{"formula": "sphalerite (zinc sulphide)", "case": "+1% (110) biaxial strain", "expt.": "unstrained ZnS (sphalerite, F-43m): band gap 3.54 eV (298 K)", "xc": "GW (G₀W₀@HSE06)", "calculated minimum direct energy gap [eV]": 3.774}
{"formula": "Rb2TeF4Br2", "sg": "I4/mmm, no. 139", "xc": "r²SCAN", "average volume per atom [Å³ per atom]": 27.7}